First-principles data

## clean ($\bar{1}$11)-oriented slab of monoclinic HfO$_{2}$, etch step *HfF + HF(g) → *HfF-F + H (on 1 O), where F is shared with Hf (HF splitting its H-F bond; once the site has reacted with 1 HF), 1.31 nm² slab cell
HSE06-D3(BJ)//r2SCAN+rVV10 results
remark: not checked against measurements; a higher saddle may lie on the way; the saddle covers only a later part of the step; the saddle covers only part of the step
transition-state energy relative to the final state, E$_{TS}$ − E$_{FS}$: 0.01 eV

## (101) face of alpha-cristobalite SiO$_{2}$ carrying 4.9 hydroxyls per square nanometre as single silanols, C atom (in C4H12NO3Si; bonded to N and 3 C) of the adsorbed product of the step O-SiH2(NHtBu)* + O3 → O-SiH(NHtBu)(OOOH)* (earlier: SiH2(NHtBu)2 binds at O-H and loses NHtBu as tBuNH2), surface coverage 0.61 nm⁻²
r2SCAN+rVV10 results
remark: the product may have lower forms
C–N bond length: 1.50 Å
shortest C–C bond: 1.52 Å
d$_{max}$(C–C): 1.53 Å
height h above the top non-H atom of the adsorbate-free slab: 2.3 Å

## the reaction Rh(EtCp)* → Rh* + (EtCp)* on Rh(100)
rev-vdW-DF2 results
remark: this method puts whole depositions too far uphill
reaction energy with each species adsorbed separately: -0.30 eV

## initially clean Al(110) with 1.1 F atoms added per nm², recoil ejection of AlF from the surface, single trajectory, recoil energy 2.492 eV, whole AlF group kicked along the outward surface normal, 7 Al–Al bonds to the surface, group's Al atom 1.68 Å below the topmost atom, 0.90 nm² cell, 0 K
r2SCAN molecular dynamics results
kinetic energy of the AlF centre-of-mass motion normal to the surface after 16.52 fs: 2.15 eV
kinetic energy of the AlF centre-of-mass motion normal to the surface after 35.39 fs: 1.52 eV
kinetic energy of the AlF centre-of-mass motion normal to the surface after 58.28 fs: 0.97 eV
kinetic energy of the AlF centre-of-mass motion normal to the surface after 84.43 fs: 0.61 eV
kinetic energy of the AlF centre-of-mass motion normal to the surface after 120.39 fs: 0.36 eV